DFT results

We ran DFT-r2SCAN on C3 Cs1 Mn1 N3 S3 (space group P2$_{1}$/c) and found that its largest on-site spin moment (sphere-integrated) is 4.09 μ_B and its relative energy of the lowest-lying non-altermagnetic spin structure (lowest altermagnet taken as zero) is -17 meV per magnetic atom.

We ran DFT-r2SCAN on Ag2 Au2 La1 (space group I4/mmm) (remark: metallic, and in good metals electrons carry most of the heat) and found that its ratio of bulk modulus to shear modulus is 4.20, its P-wave velocity V$_{P}$ is 3.26 km/s, its shear-wave speed c$_{s}$ is 1.39 km/s, its v$_{m}$ is 1.57 km/s, its T$_{D}$ is 166 K and its minimum lattice contribution to the thermal conductivity is 0.43 W m-1 K-1.

We ran DFT-r2SCAN on Ir1 Sc1 Zn4 (space group F$\bar{4}$3m) and found that its mean atomic volume is 14 Å³ per atom.

When Al1 Ba2 Gd1 Se5 (space group P$\bar{1}$) is calculated with r2SCAN+rVV10, the enthalpy of formation is -2.0 eV per atom.

When C$_{16}$H$_{26}$Cu$_{2}$N$_{4}$O$_{12}$ (space group P$\bar{1}$) is calculated with r2SCAN+rVV10 shifted to the HSE06 gap, the static refractive index n(0) is 1.65, the ion-clamped dielectric constant is 2.71, the n at 589 nm is 1.67, the long-wavelength birefringence is 0.226, the birefringence at 589 nm is 0.241 and the Abbe number is 36.

When CuC$_{3}$H$_{6}$S$_{3}$I (space group P$\bar{1}$) is calculated with r2SCAN+rVV10 shifted to the HSE06 gap, the static refractive index n(0) is 2.05, the ion-clamped dielectric constant is 4.21, the n at 589 nm is 2.19, the long-wavelength birefringence is 0.384, the birefringence at 589 nm is 0.553 and the direct absorption onset at α = 1 μm⁻¹ is 2.38 eV.

We ran r2SCAN+rVV10 on Bi2 In2 P1 Sr2 (space group C2/m) and found that its Bader partial charge averaged over Sr sites is 1.40 e, its Bader partial charge averaged over In sites is 0.16 e, its Bader partial charge averaged over Bi sites is -0.76 e and its Bader partial charge averaged over P sites is -1.59 e.

We ran DFT-r2SCAN on CuInZrSe2S (space group Cmcm) and found that its ratio of bulk modulus to shear modulus is 1.47, its P-wave velocity V$_{P}$ is 3.71 km/s, its shear-wave speed c$_{s}$ is 2.22 km/s, its v$_{m}$ is 2.45 km/s, its T$_{D}$ is 259 K and its minimum lattice contribution to the thermal conductivity is 0.57 W m-1 K-1.